Computed values

## ScMg5 in Cmmm
r²SCAN results
calculated band gap: 0.00 eV

## tetragonal Na2ThCl6 in P4_2/mnm
r²SCAN+rVV10 results
calculated band gap: 4.97 eV

## wurtzite cadmium selenide in P6_3mc
HSE06+D3 results
calculated band gap: 1.64 eV
experiment: band gap = 1.7 eV (bulk)

## monoclinic ScIn7O12 in C2/c
HSE06 results
calculated band gap: 3.02 eV

## rhombohedral CdSnS2 in R-3m
HSE06 results
calculated band gap: 0.80 eV

## triclinic Pb31TeSe32 in P1
HSEsol results
calculated band gap: 0.49 eV

## monoclinic NaCa2ReO6 in P2_1/c
r²SCAN results
calculated band gap: 2.63 eV

## Ba3Bi4O12 in Im-3m
r²SCAN results
calculated band gap: 0.00 eV

## rhombohedral Sc2GaAlS6 in R3m
HSE06+D3 results
calculated band gap: 2.56 eV

## Ni2FeAl in Fm-3m
r²SCAN results
calculated band gap: 0.00 eV

## Ta2SiC in P63/mmc
r²SCAN results
calculated band gap: 0.00 eV

## leiteite zinc metaarsenite, start: r²SCAN
GW (G₀W₀@r²SCAN) results
calculated band gap: 5.88 eV

## monoclinic ordered Ba0.5Ca0.5O2 in P2_1/c
HSE06 results
calculated band gap: 3.89 eV

## orthorhombic copper nitrate in Pmc2_1
r²SCAN+U+rVV10 results
calculated band gap: 2.18 eV

## Ga8Al7SbAs16 in I-42m
HSE06 results
calculated band gap: 0.33 eV

## trigonal Li3AlB6C6 in P-31m
HSE06 results
calculated band gap: 1.58 eV